Simulation summary

Within PET-OMat-S (machine-learned potential), Zn4SeSTe2 (Fmm2) is found to have a ΔE vs. I-4 order of 14.38 meV atom⁻¹. Within MS1, MgAg2GeSe4 (P1) (remark: doubtful: it includes the strain energy of another functional's geometry) is found to have a ΔE vs. I-4 order of 16.64 meV atom⁻¹. Within MACE-MPA-0 (machine-learned potential), MgAl2Se4 (I-42m) is found to have a ΔE vs. I-4 order of 16.71 meV atom⁻¹.